Calculated properties

Ca$_7$SnNb$_8$F$_{48}$ (P1) was studied in r2SCAN, where its ΔE$_f$ equals -3.53 eV per atom.
Within r2SCAN+rVV10, Pd$_3$BiSbTe$_2$ (P3m1) is found to have a ΔE vs. competing phases of 25 meV atom⁻¹ and a total DOS at the Fermi energy of 0.42 per eV per atom.
Within r2SCAN, HgCrO$_4$ (Pnma) is found to have a magnetic moment per atom of 0.00 μB/atom.
CuNbO$_3$ (R3c) (ion: O, by: vacancy, directions: 3) was studied in r2SCAN+U (on a learned potential's structures, which DFT didn't relax again where its forces were small, with any size correction from that potential's own relaxations), where its 3D percolation barrier for vacancy-mediated O migration equals 0.62 eV.
the V$_2$AlC MAX phase (10$\bar{1}$0) surface (P6$_3$/mmc) was studied in r2SCAN, where its electron work function equals 4.31 eV.
Ag$_2$HgSiTe$_3$Se (Cm) was studied in G₀W₀@r2SCAN (with r2SCAN's spin-orbit coupling added), where its computed direct QP gap (G₀W₀+SOC) equals 0.91 eV and its computed energy difference between the lowest direct and fundamental quasiparticle gaps (G₀W₀ including spin–orbit coupling) equals 0.00 eV.
Within PBEsol, Ti$_{13}$Pt$_{19}$N$_6$ (Pm$\bar{3}$m) is found to have a modulus of rigidity (G) of 108 GPa and an elastic modulus (E) of 284 GPa.
Within r2SCAN, Ca$_2$FeCr$_2$TiO$_8$ (Pmn2$_1$) is found to have a calculated density of 4.71 g/cc, a ΔE vs. competing phases of 67 meV atom⁻¹, a cohesive energy per atom of 5.82 eV per atom and a total DOS at the Fermi energy of 0.09 per eV per atom.